crystal	space group	case	method	remark	result
S replacing Ni at the coincidence-site interface joining the (110) face of NiAl to the N-terminated (000-1) face of wurtzite AlN	-	one solute atom per 0.93 nm², matched at 8:11 surface cells, rotated by 12.4°, AlN strained by 3.7% and -2.7%	DFT (PBEsol)	the same calculation in r2SCAN missed its lab check; an idealized interface, with no sites tried inside the AlN; the conductor would break within itself first	solute-induced change in the work of separation per solute atom in the Rice-Wang model, solute on the NiAl side after fracture (negative = embrittling) -0.61 eV
wurtzite GaN	P63mc	Be on Ga's site next to Mg on Ga's site, charge -1, spin 1/2, about C1 symmetry, nucleus: Ga with 4 N at 1.94 to 1.96 Å, 1.96 Å from the atom with the most spin	PBEsol on HSE06 geometries	the isotropic part lacks core polarization	A_iso(⁶⁹Ga) -65.4 MHz; ⁶⁹Ga anisotropic hyperfine parameter b (A∥ = a + 2b) -1.71 MHz
bcc Mo Σ19 (116)[1-10] symmetric tilt grain boundary containing Au	-	most stable site, one solute atom per 0.61 nm²	r2SCAN meta-GGA	-	nearest Mo neighbor distance of the Au solute 2.74 Å; Bader charge of the gold solute -0.97 e; Au solute Voronoi volume 19.6 Å^3
alpha-quartz SiO2	P3221	interstitial B, net spin 1 μB at charge +2 and 0 μB at charge +1, in a metastable form at charge +1	HISS	one charge is never the lowest (negative U); this method missed its lab check	transition level ε(+2/+1) measured from the VBM 4.51 eV; transition level ε(+2/+1) measured down from the CBM 4.47 eV